First-principles data

methylated amorphous SiO₂ with 2.8 × 10¹⁴ Si-CH₃/cm² and 1.4 × 10¹⁴ OH/cm² (SiOCH model), (benzene)(1,3-cyclohexadiene)ruthenium adsorbed on a full inhibitor layer of bis(dimethylamino)dimethylsilane (bound by SiMe2(NMe2)2 + H* → SiC4H12N* + C2H7N; 0.7 per nm²), simulation cell cross-section 1.45 nm²; transition-state theory on rev-vdW-DF2//r2SCAN+rVV10 (remark: not checked against measurements; one patch of a glass that a learned potential made; the slab may have a lower form; with estimated vibrations); base-10 logarithm of the rate constant for desorption of the intact molecule in s⁻¹ at 150 °C 12.0
W (110), bare, bis(cyclopentadienyl)dimethylhafnium adsorbed on a full inhibitor layer of butylphosphonic acid (bound by BuPO3H2 → PC4H10O3* + ½ H2; 5.4 per nm²), simulation cell cross-section 1.48 nm²; transition-state theory on rev-vdW-DF2//r2SCAN+rVV10 (remark: not checked against measurements; with estimated vibrations); base-10 logarithm of the rate constant for desorption of the intact molecule in s⁻¹ at 150 °C 12.8
Ru (0001), bare, (cyclopentadienyl)tris(dimethylamido)hafnium adsorbed on a full inhibitor layer of trimethoxy(propyl)silane (bound by Si(nPr)(OMe)3 → SiC6H15O3* + ½ H2; 1.9 per nm²), simulation cell cross-section 1.57 nm²; transition-state theory on rev-vdW-DF2//r2SCAN+rVV10 (remark: not checked against measurements; with estimated vibrations); base-10 logarithm of the rate constant for desorption of the intact molecule in s⁻¹ at 150 °C 12.6
NH₂/NH-terminated amorphous Si₃N₄ (4.3 NH₂/nm², 4.3 NH/nm²), tetrakis(dimethylamido)hafnium adsorbed on a full inhibitor layer of trichloro(propyl)silane (bound by Si(nPr)Cl3 + H* → SiC3H7Cl2* + HCl; 2.6 per nm²), less one molecule per cell,, simulation cell cross-section 1.16 nm²; transition-state theory on r2SCAN+rVV10 (remark: not checked against measurements; a better pose may have been missed; one patch of a glass that a learned potential made; the slab has a lower form; with estimated vibrations); base-10 logarithm of the rate constant for desorption of the intact molecule in s⁻¹ at 150 °C 12.9